Calculated properties

* amorphous SrTiO3, reaction Ti-O + H2 → Ti-H + H-O of one molecule with one Ti-O bond, at one 1.74 Å bond picked as typical, with the attacked Ti bonded to 5 O, and the leaving O to 1 Ti and 3 Sr at angles of 111°, 127° and 142° to the bond: r2SCAN+rVV10 (remark: this method missed its lab check on reaction energies; a learned potential made the glass; other bonds change too; the search is unsure in glasses with a metal; reducing the cations instead may be far more favourable; the attacked bond doesn't fully break) Δ_rE relative to the infinitely separated molecule and glass, negative if exoergic 0.74 eV